Calculated properties

Formula  Space group  System  Theory  Remark  Formation enthalpy [eV]
AlB2-type yttrium diboride  -  neutral hydrogen in an interstitial position (Hᵢ), 24-atom supercell, Y-rich conditions  WC  -  -0.06
Zr₂As₃Se  P4mm  neutral zirconium vacancy (V_{Zr}) (next to 8 As and 1 Se), 24-atom simulation cell, with respect to the elemental phases  rVV10  doubtful: it includes the strain energy of another functional's geometry  3.43
HfZrMo2Si2  Pmc21  neutral Hf vacancy, 24-atom cell, from the pure elements  DFT (r2SCAN)  -  4.15
Ge₇Si₅  P1  neutral germanium vacancy (V_{Ge}) (site 2 of 7), 24-atom supercell, Si-rich conditions  MACE-MPA-0 (machine-learned potential)  -  2.45
Ti2Pt3Se10  P-3m1  neutral Se vacancy (site 1 of 5), 45-atom cell, from the pure elements  PET-MAD-S 1.6 (machine-learned potential)  doubtful: it includes the strain energy of another functional's geometry  2.04
MoW₂TaSe₈  Pmm2  neutral selenium vacancy (V_{Se}) (site 3 of 4), 24-atom simulation cell, with respect to the elemental phases  r2SCAN+rVV10  -  2.74
SnGeO4  Cmmm  neutral Ge vacancy, 24-atom cell, from the pure elements  SevenNet-l3i5+D3(BJ) (machine-learned potential)  -  11.57
tetragonal hafnium dioxide  -  neutral oxygen vacancy (V_{O}), +2.25% biaxial (001) strain, 24-atom supercell, Hf-rich conditions  DFT (PBE)  doubtful: it includes the strain energy of another functional's geometry  0.82
Cs4Au6S5  P31m  neutral Au vacancy, 30-atom cell, from the pure elements  r2SCAN+D3(BJ)  doubtful: it includes the strain energy of another functional's geometry  1.26
HfTa3C4  Pm-3m  neutral C vacancy (next to 2 Hf and 4 Ta), 32-atom cell, from the pure elements  DFT (PBEsol)  doubtful: it includes the strain energy of another functional's geometry  1.02
WTiAs₂  Imm2  neutral tungsten vacancy (V_{W}), in-plane biaxial strain of +1%, (010)-oriented ({100} in the tetragonal setting), supercell size 36 atoms, elemental reference states  DFT (PBE)  doubtful: it includes the strain energy of another functional's geometry  1.12
AlInSc₂O₆  R3  neutral aluminum vacancy (V_{Al}), 40-atom simulation cell, with respect to the elemental phases  DFT-LDA  doubtful: it includes the strain energy of another functional's geometry  13.06
Cd2SSe  Pm  neutral Cd vacancy (site 2 of 8), 32-atom cell, from the pure elements  PET-OMat-S (machine-learned potential)  -  3.61
wurtzite ZnS  P63mc  neutral S vacancy, 36-atom cell, S-rich  DFT (r2SCAN)  -  4.16
ordered ZnSe₀.₅Te₀.₅  P4̄m2  neutral selenium vacancy (V_{Se}), 32-atom simulation cell, with respect to the elemental phases  PET-OMat-S (machine-learned potential)  -  3.16
SiGeO4  Cmmm  neutral Ge vacancy, 24-atom cell, from the pure elements  DFT-LDA  doubtful: it includes the strain energy of another functional's geometry  11.67
Al₂In₂As₃P  Fmm2  neutral phosphorus antisite on the aluminum site (P_{Al}), 40-atom simulation cell, with respect to the elemental phases  r2SCAN+D3(BJ)-ATM  doubtful: it includes the strain energy of another functional's geometry  3.07
ordered In₀.₇₅Al₀.₂₅N  Pm  neutral nitrogen vacancy (V_{N}) (site 3 of 4), 32-atom simulation cell, with respect to the elemental phases  PET-OMat-S (machine-learned potential)  -  1.62
PtSnS₄  Imma  neutral tin antisite on the platinum site (Sn_{Pt}), 24-atom simulation cell, with respect to the elemental phases  vdW-DF-C09  -  -0.21
AlPtMo₆  Pm3̄  neutral molybdenum vacancy (V_{Mo}), 32-atom simulation cell, with respect to the elemental phases  PET-OMAD-S (machine-learned potential)  -  3.14
ordered CdS₀.₆Se₀.₄  Cm  neutral selenium vacancy (V_{Se}) (site 2 of 2), 30-atom simulation cell, with respect to the elemental phases  PBEsol+D3(BJ)  doubtful: it includes the strain energy of another functional's geometry  3.23
α-thorium disilicide  -  neutral silicon vacancy (V_{Si}), 30-atom supercell, Th-rich conditions  PET-MAD-S 1.6 (machine-learned potential)  -  -0.70
dinickel boride  I4/mcm  neutral nickel vacancy (V_{Ni}), 24-atom supercell, B-rich conditions  SevenNet-0 (machine-learned potential)  -  0.68
GeSi5N8  I-4  neutral N interstitial, 28-atom cell, from the pure elements  PBE+D3  doubtful: it includes the strain energy of another functional's geometry  4.20
Sn₈AuPd  C2  neutral tin vacancy (V_{Sn}) (site 1 of 2), 30-atom simulation cell, with respect to the elemental phases  DFT (PBE)  -  0.69
ordered Ge₀.₂₅Si₀.₇₅O₂  Cmmm  neutral germanium antisite on the silicon site (Ge_{Si}) (site 2 of 2), 24-atom simulation cell, with respect to the elemental phases  DFT-LDA  doubtful: it includes the strain energy of another functional's geometry  3.52
GeSi9C4  Cm  neutral Si vacancy (site 5 of 9), 42-atom cell, from the pure elements  DFT-LDA  doubtful: it includes the strain energy of another functional's geometry  2.20
wurtzite InN  P63mc  neutral In vacancy, 36-atom cell, N-rich  DFT (PBE)  -  6.16
ordered Ga₀.₅Al₀.₅N  P3m1  neutral aluminum antisite on the gallium site (Al_{Ga}), 36-atom simulation cell, with respect to the elemental phases  DFT (PBE)  -  -1.88
Au₂Pd  I4/mmm  neutral gold vacancy (V_{Au}), 27-atom supercell, Au-rich conditions  DFT (PBE)  -  1.02
Sn₂InCuP₄  I4̄  neutral tin antisite on the copper site (Sn_{Cu}), 32-atom simulation cell, with respect to the elemental phases  DFT (PBEsol)  -  2.63
MoSSe  P6̄m2  neutral selenium antisite on the sulfur site (Se_{S}), 24-atom simulation cell, with respect to the elemental phases  r2SCAN+rVV10  doubtful: it includes the strain energy of another functional's geometry  0.49